Formula, Space group, Functional, Result
ZnSb2, P43212, r2SCAN+rVV10, elastic stiffness C11 73.7 GPa; elastic stiffness C12 39.0 GPa; elastic stiffness C13 31.8 GPa; elastic stiffness C33 71.1 GPa; elastic stiffness C44 25.5 GPa; elastic stiffness C66 36.3 GPa
orthorhombic Sc₃P₂S, Immm, r²SCAN, elastic stiffness C44 61.3 GPa; elastic stiffness C55 97.9 GPa; elastic stiffness C66 61.6 GPa
orthorhombic SrYO(BO₃), Pnma, r²SCAN, elastic stiffness C11 192 GPa; elastic stiffness C12 77.3 GPa; elastic stiffness C13 74.7 GPa; elastic stiffness C22 153 GPa; elastic stiffness C23 56.4 GPa; elastic stiffness C33 169 GPa
monoclinic Sc₃FeAg, P2₁/m, r²SCAN, elastic stiffness C46 -1.5 GPa
monoclinic ordered Ba₀.₅Ca₀.₅P₂O₆, P2₁/c, r²SCAN, elastic stiffness C44 22.2 GPa; elastic stiffness C55 29.9 GPa; elastic stiffness C66 36.4 GPa; elastic stiffness C15 -0.8 GPa; elastic stiffness C25 2.8 GPa; elastic stiffness C35 -1.6 GPa
Rh3Zn7, C2/m, r²SCAN, elastic stiffness C11 226 GPa; elastic stiffness C12 132 GPa; elastic stiffness C13 86.1 GPa; elastic stiffness C22 207 GPa; elastic stiffness C23 124 GPa; elastic stiffness C33 266 GPa
Ba2AuHfSe5, Cmc21, r2SCAN+rVV10, elastic stiffness C11 97.0 GPa; elastic stiffness C12 29.5 GPa; elastic stiffness C13 36.0 GPa; elastic stiffness C22 43.2 GPa; elastic stiffness C23 37.5 GPa; elastic stiffness C33 64.9 GPa
triclinic Ba₁₃In₂, P1̄, r²SCAN, elastic stiffness C11 17.7 GPa; elastic stiffness C12 5.6 GPa; elastic stiffness C13 4.8 GPa; elastic stiffness C22 16.8 GPa; elastic stiffness C23 6.4 GPa; elastic stiffness C33 19.2 GPa